Computed values

formula  space group  case  method  result
tetragonal W-Rh-Cu compound WRh2Cu  I4/mmm  -  DFT (r2SCAN)  average volume per atom 13.6 Å^3/atom
tetragonal W-Co-Al compound WCo3Al2 (110)  P4/mmm  3.9 Å thick  DFT (r2SCAN)  magnetic moment per atom 0.40 μB/atom